{"compound": "SnIn2Mg", "space_group": "Cmmm", "method": "PBE", "remark": "doubtful: the cell and its end members may not have kept one structure", "energy relative to the composition-weighted average of In3Sn and Mg3Sn in their Cmmm forms [meV per atom]": -13.22}